Compound; Case; Theory; Remark; ¹⁷O QCC (C_Q) [MHz]; Electric field gradient asymmetry parameter
amorphous InGaZnO4 with a low mass density of 5.24 g cm⁻³; "O atom (bonded to 1 In, 1 Ga and 1 Zn; 3.25 Å from the defect) at interstitial H (charge -1; as a hydroxyl; nearest metals Ga at 2.6 Å, In at 2.7 Å, In at 2.7 Å, In at 2.9 Å and Zn at 3.0 Å)"; r2SCAN; "such values missed their lab check; a learned potential made the glass; metals trap two of the electrons, and in HSE06 such forms are almost never as stable as charge +1; includes a lasting rearrangement of the glass"; 5.04; 0.31